DFT-PBE run on PdPtSi2 (space group Pmc2_1, no. 26) finished: density of states within about 0.2 eV of the Fermi level = 0.255 states/eV per atom
PBEsol+D3(BJ) run on NaBaIn2GaP4 (space group P-42m, no. 111), ε_[001] = -1.5%, uniaxial (remark: doubtful) finished: density of states within about 0.2 eV of the Fermi level = 0.054 states/eV per atom
LDA+SOC run on scandium monotelluride (ScTe) (space group Fm-3m, no. 225) finished: density of states within about 0.2 eV of the Fermi level = 0.698 states/eV per atom, mean Fermi velocity = 5.827 10⁵ m/s
DFT-PBE run on cobalt monosilicide (CoSi) (space group Pnma, no. 62) finished: density of states within about 0.2 eV of the Fermi level = 0.557 states/eV per atom
LDA (VWN) run on Cu2AuAg (space group Pmm2), +0.5% biaxial strain in the (001) plane (remark: doubtful) finished: density of states within about 0.2 eV of the Fermi level = 0.287 states/eV per atom
DFT-PBEsol run on vanadium(IV) oxide(R), +1.2% (110) biaxial strain finished: density of states within about 0.2 eV of the Fermi level = 0.519 states/eV per atom, spin polarisation near the Fermi level = 91.26 %, largest spin moment on one atom = 0.832 μB, mean in-plane stress, positive in tension = 7.078 GPa
DFT-PBE run on delta-WN (space group P-6m2) finished: density of states within about 0.2 eV of the Fermi level = 0.497 states/eV per atom, mean Fermi velocity = 7.215 10⁵ m/s
DFT (LDA) run on beta-niobium subnitride, -3.6% (0001) biaxial strain (remark: doubtful: the k-mesh, or the interpolation on it, may be too coarse) finished: density of states within about 0.2 eV of the Fermi level = 0.372 states/eV per atom
PW91 run on CsCl-type ruthenium monosilicide (space group Pm-3m, no. 221), -1.5% (110) biaxial strain finished: density of states within about 0.2 eV of the Fermi level = 0.123 states/eV per atom, energy relative to the unstrained cell = 7.736 meV/atom, mean in-plane stress, positive in tension = -6.371 GPa
DFT-PBEsol run on Co2N3 (space group P-3m1, no. 164) finished: density of states within about 0.2 eV of the Fermi level = 0.835 states/eV per atom, spin polarisation near the Fermi level = 22.42 %, largest spin moment on one atom = 0.360 μB
r2SCAN+rVV10 run on NbSnSe4 (space group P-3m1, no. 164) finished: density of states within about 0.2 eV of the Fermi level = 0.367 states/eV per atom
DFT-PBEsol run on CaFeO2 (space group P4/mmm) finished: density of states within about 0.2 eV of the Fermi level = 0.455 states/eV per atom, mean Fermi velocity = 3.777 10⁵ m/s, spin polarisation near the Fermi level = -56.73 %, shear modulus (Hill average) = 84.48 GPa, Young's modulus (Hill average) = 207.8 GPa, elastic constant C11 = 316.2 GPa